Computed values

Crystal	Symmetry	Functional	Result
Nb5V4O12	Pm	r2SCAN+DMFT at 600 K with no U on the anions	conductivity spectral weight from 0 to 0.5 eV in DMFT, normalised to its band-theory value 12 %; visible light transmittance of a 10 nm metal film (DMFT) 55 %; fraction of incident solar energy absorbed by the flat metal surface in DMFT 72 %; DMFT absorption coefficient at 633 nm 20.4 per μm; 633 nm optical reflectivity within DMFT 28 %; Eg (paramagnetic, DMFT optics) 0.0 eV
IrNiO4	Cmmm, No. 65	r2SCAN+DMFT at 600 K with no U on the anions	conductivity spectral weight from 0 to 0.5 eV in DMFT, normalised to its band-theory value 57 %; visible light transmittance of a 10 nm metal film (DMFT) 39 %; flat-surface solar absorptivity calculated by DMFT 56 %; DMFT absorption coefficient at 5000 nm 18.4 per μm; 5000 nm optical reflectivity within DMFT 75 %; energy gap of the paramagnetic phase in the DMFT optical-response calculation 0.0 eV
Ti8CN4	P-4m2	r2SCAN+DMFT at 600 K with no U on the anions	conductivity spectral weight from 0 to 0.5 eV in DMFT, normalised to its band-theory value 95 %; DMFT luminous transmittance of a 10 nm thick film 27 %; fraction of incident solar energy absorbed by the flat metal surface in DMFT 44 %; DMFT absorption coefficient at 633 nm 60.8 per μm; 633 nm optical reflectivity within DMFT 53 %; energy gap of the paramagnetic phase in the DMFT optical-response calculation 0.0 eV
Ti4O3N	Pm-3m, No. 221	r2SCAN+DMFT at 600 K with no U on the anions	conductivity spectral weight from 0 to 0.5 eV in DMFT, normalised to its band-theory value 78 %; DMFT luminous transmittance of a 10 nm thick film 58 %; fraction of incident solar energy absorbed by the flat metal surface in DMFT 15 %; DMFT absorption coefficient at 633 nm 71.5 per μm; 633 nm optical reflectivity within DMFT 87 %; energy gap of the paramagnetic phase in the DMFT optical-response calculation 0.0 eV
Ru3Sr7O13	Pbam, No. 55	r2SCAN+DMFT at 600 K with no U on the anions	conductivity spectral weight from 0 to 0.5 eV in DMFT, normalised to its band-theory value 74 %; DMFT luminous transmittance of a 10 nm thick film 77 %; fraction of incident solar energy absorbed by the flat metal surface in DMFT 73 %; DMFT absorption coefficient at 633 nm 6.1 per μm; 633 nm optical reflectivity within DMFT 14 %; energy gap of the paramagnetic phase in the DMFT optical-response calculation 0.0 eV
Ru2BiO7	I212121, No. 24	r2SCAN+DMFT at 600 K with no U on the anions	conductivity spectral weight from 0 to 0.5 eV in DMFT, normalised to its band-theory value 95 %; DMFT luminous transmittance of a 10 nm thick film 55 %; fraction of incident solar energy absorbed by the flat metal surface in DMFT 54 %; DMFT absorption coefficient at 633 nm 39.7 per μm; 633 nm optical reflectivity within DMFT 39 %; energy gap of the paramagnetic phase in the DMFT optical-response calculation 0.0 eV
Ti3HfN5	Cm, No. 8	r2SCAN+DMFT at 600 K with no U on the anions	conductivity spectral weight from 0 to 0.5 eV in DMFT, normalised to its band-theory value 95 %; visible light transmittance of a 10 nm metal film (DMFT) 59 %; flat-surface solar absorptivity calculated by DMFT 66 %; DMFT absorption coefficient at 5000 nm 25.1 per μm; 5000 nm optical reflectivity within DMFT 87 %; energy gap of the paramagnetic phase in the DMFT optical-response calculation 0.0 eV
Ti9Mg7N16	R-3m, No. 166	r2SCAN+DMFT at 600 K with no U on the anions	conductivity spectral weight from 0 to 0.5 eV in DMFT, normalised to its band-theory value 90 %; visible light transmittance of a 10 nm metal film (DMFT) 66 %; flat-surface solar absorptivity calculated by DMFT 70 %; DMFT absorption coefficient at 5000 nm 25.1 per μm; 5000 nm optical reflectivity within DMFT 87 %; energy gap of the paramagnetic phase in the DMFT optical-response calculation 0.0 eV